{"formula": "hexagonal Hf (0001) on an orthorhombic InVO4 (010) substrate", "xc": "r2SCAN+rVV10", "remark": "this method failed a lab check: work of separation", "work of separation [J m⁻²]": 4.21}
{"formula": "TaSi2/Si (001) Schottky junction, with interfacial Al", "xc": "r2SCAN with HSE06 band edges", "remark": "this method failed its lab check", "ΦBn [eV]": 0.65, "ΦBp [eV]": 0.47}
{"formula": "TaS2 on 3C-SiC(110)", "xc": "r²SCAN", "interfacial energy [J m⁻²]": 1.99}
{"formula": "Al(001) on Al-ended Ta2AlC(0001) (211 MAX structure)", "xc": "r2SCAN+rVV10", "interface spacing [Å]": 2.19}
{"formula": "LaLu0.5Al0.5O3/AgNbO3 heterojunction, strained to BaTiO3 (001)", "xc": "a dielectric-dependent hybrid + SOC", "band offset VBM(first layer) − VBM(second layer) [eV]": -0.651, "calculated bandgap of the first layer [eV]": 6.482, "calculated bandgap of the second layer [eV]": 2.238}
{"formula": "Pa-3 MgSe2(100) on Fm-3m SrTe(100)", "xc": "r2SCAN+rVV10", "work of separation [J m⁻²]": 0.74, "shortest film–substrate distance [Å]": 3.01, "interface dipole barrier [eV]": 1.27}
{"formula": "cubic PbS (110) grown on rhombohedral PrAlO3 (11-20)", "xc": "r2SCAN+rVV10 with HSE06 band edges", "remark": "4f levels left out", "band offset VBM(film) − VBM(substrate) [eV]": 2.67}
{"formula": "orthorhombic Cs2Se3 (010) on a tetragonal BaWO4 (001) substrate", "xc": "r2SCAN+rVV10", "work of separation [J m⁻²]": 0.31, "shortest film–substrate distance [Å]": 3.06, "interface dipole barrier [eV]": -0.69}
{"formula": "a-Lu0.9Al0.1O1.5 gate dielectric on GaP", "xc": "r²SCAN", "remark": "a learned potential made the glass; this method failed its lab check", "insulator mass density ρ [g/cm³]": 8.917, "high-frequency dielectric constant of the insulator": 3.624}
{"formula": "As substituting for Ge or Si at the NiSi0.5Ge0.5(010)/Si0.5Ge0.5(001) interface", "case": "at a coverage of 0.81 × 10¹⁴ atoms cm⁻²", "xc": "r²SCAN", "remark": "a nearly equal site gives another shift; the reference site may not be converged; an idealized interface; this method failed its lab check", "dopant energy at the interface relative to that in bulk Si0.5Ge0.5 [eV]": -0.60, "dopant energy at the interface relative to that in bulk NiSi0.5Ge0.5 [eV]": -0.31}
{"formula": "a-SiO1.71N0.19 gate dielectric on Ge", "xc": "dielectric-dependent PBE0", "remark": "a learned potential made the glass; this method failed its lab check", "calculated band gap of the dielectric [eV]": 8.546}
{"formula": "Fd-3m NdMg2(100) on I41/amd ZrSiO4(110)", "xc": "r2SCAN+rVV10", "remark": "this method failed a lab check: work of separation", "work of separation [J m⁻²]": 1.24}